According to PBE+D2, the (110) surface of Li4NH [I41/a] (5.1 Å film) has an EA of 1.7 eV.